Within r2SCAN+rVV10, Si-doped antipolar o-Hf$_{0.5}$Zr$_{0.5}$O$_2$ (Pbca) with Si on 3.12% of cation sites and 3.12% of O sites vacant without charge compensation (fully relaxed Zr$_{16}$Hf$_{15}$SiO$_{62}$ supercell, one special quasi-random structure) (remark: an electronic state is unsure) is found to have a mean Bader charge on Si atoms of 1.99 e, a mean Bader charge on Hf atoms of 2.72 e, a mean Bader charge on Zr atoms of 2.61 e and a mean Bader charge on O atoms of -1.36 e.